Computed values

1. Cs₃Na₅Te₈ in No. 8: DFT-PBEsol (remark: doubtful: the cell and its end members may not have kept one structure) ΔE_mix vs. Pbam NaTe and Pbam CsTe 33.86 meV atom⁻¹